DFT results

loss of one F atom from adsorbed RuOF4 to the Ru(0001) surface, leaving RuOF3* and F*, at an aluminum precoverage of 13.8 atoms per nm², lateral cell area: 1.02 nm² by harmonic transition-state theory on rev-vdW-DF2 (remark: this method missed its lab check on clean surfaces' barriers; an adsorbed state may be short-lived; it may split as it lands; may be too fast, as any rise to the separated fragments isn't counted; further bonds break past the saddle) -> log10 of the forward rate constant in s⁻¹ (200 °C) 10.5, log10 of the forward rate constant in s⁻¹ (300 °C) 10.9, log10 of the forward rate constant in s⁻¹ (400 °C) 11.2
reaction Ir(Cp)* + O* → Ir(cyclo[CCHCHCHCH])* + OH* on Ir(100) by harmonic transition-state theory on RPBE//rev-vdW-DF2 -> log10 of the forward rate constant in s⁻¹ (200 °C, per site at unit coverages) -5.7, log10 of the forward rate constant in s⁻¹ (300 °C, per site at unit coverages) -2.6, log10 of the forward rate constant in s⁻¹ (400 °C, per site at unit coverages) -0.4
the reaction cyclo[CH2CHCHCHCHCHCHCH]* + O* → cyclo[CCHCH2CHCHCHCHCH]* + OH* on Rh(100) by harmonic transition-state theory on optB88-vdW//rev-vdW-DF2 (remark: the same calculation in rev-vdW-DF2 missed its lab check on barriers) -> log10 of the forward rate constant in s⁻¹ (200 °C, per site at unit coverages) 2.3, log10 of the forward rate constant in s⁻¹ (300 °C, per site at unit coverages) 4.0, log10 of the forward rate constant in s⁻¹ (400 °C, per site at unit coverages) 5.3, log10 of the backward rate constant in s⁻¹ (300 °C, per site at unit coverages) 6.3
the reaction MoCl5* → MoCl4* + Cl* on Mo(110) precovered with 5.3 CO per nm², 1.12 nm² cell by harmonic transition-state theory on optB88-vdW//rev-vdW-DF2 (remark: the same calculation in rev-vdW-DF2 missed its lab check on clean surfaces' barriers; an adsorbed state may be short-lived; it may split as it lands; may be too fast, as any rise to the separated fragments isn't counted) -> log10 of the forward rate constant in s⁻¹ (200 °C) 10.4, log10 of the forward rate constant in s⁻¹ (300 °C) 10.8, log10 of the forward rate constant in s⁻¹ (400 °C) 11.0